Compound & Space group & Case & Method & Remark & Result \\
\hline
H adsorbed on clean Cu(100), coverage 1.0 nm⁻² & - & reaction 1/2 H2(g) → H(surface), 1.01 nm^2 surface supercell & r2SCAN+rVV10 & this method missed its lab check & mean reaction energy (from zero up to this coverage) -0.29 eV \\
gaseous AlMeI & - & name: iodo(methyl)aluminium & ωB97M-V//ωB97X-D3(BJ) & - & adiabatic ionization energy 6.61 eV \\
cubic Ir & Fm-3m & substitutional Co on the Ir site at the 1/2⟨110⟩ 60° dislocation, Burgers vector b = 1/2⟨110⟩, ξ = ⟨110⟩, glide on (111), linear defect density of 1 per 8.1 Å & DFT-PBEsol & - & distance from Co to its nearest atom (in the bulk) 2.68 Å; Löwdin charge of Co (in the bulk) 0.37 e; Hirshfeld moment of Co (in the bulk) 1.01 μB \\
monoclinic (P21/c) Hf0.5Zr0.5O2 with Ge on 6.25% of the cation sites and uncompensated vacancies on 3.12% of the O sites & - & stress-free, one quasi-random Hf15Zr15Ge2O62 cell & DFT-PBEsol & not checked against measurements & computed band gap (counting any defect levels) 2.22 eV \\